Within RPBE, theta-phase CuAl₂, (101)[010] symmetric tilt GB, Al on Cu site (one antisite atom per 0.92 nm²) (remark: not checked against measurements; a lower structure of the clean boundary exists) is found to have a segregation energy from a substitutional site in bulk CuAl2 (negative if bound) (most stable site) of -0.01 eV. S substituting for Cu at the coincidence interface of Al-terminated θ-CuAl2(001) with O-terminated α-quartz SiO2(0001) (one solute atom per 1.08 nm², matched at 3:5 surface cells, rotated by 15°, SiO2 strained by 3.5% and -0.4%) was studied in GGA-PBEsol (remark: not checked against measurements; an idealized interface, with no sites tried inside the SiO2; the partner has distorted; the solute relaxes over 1 Å off that site), where its segregation energy from a substitutional site in bulk CuAl2 (negative if bound) (most stable site) equals -2.25 eV. S substituting for Al at the metastable form of the coincidence interface of Al-terminated θ-CuAl2(001) with Ta-terminated WC-type TaN(0001) (substituting on the most open Al site, one solute atom per 1.08 nm², matched at 3:15 surface cells, rotated by 15°, TaN strained by 0.1% and -3.7%) was studied in r²SCAN (remark: not checked against measurements; an idealized interface, with no sites tried inside the TaN; the clean interface may be only metastable), where its segregation energy from a substitutional site in bulk CuAl2 (negative if bound) equals -0.93 eV. Within r²SCAN, S substituting for Al at the coincidence interface of Al-terminated θ-CuAl2(001) with Ti(0001) (substituting on the most open Al site, one solute atom per 1.08 nm², matched at 3:15 surface cells, rotated by 15°, Ti strained by 0.1% and -3.6%) (remark: not checked against measurements; an idealized interface, with no sites tried inside the Ti; the partner has distorted; a lower, rearranged form isn't counted; the host has moments that may be an artifact; the interface was relaxed in a higher electronic state; the solute relaxes over 1 Å off that site) is found to have a segregation energy from a substitutional site in bulk CuAl2 (negative if bound) of -1.53 eV.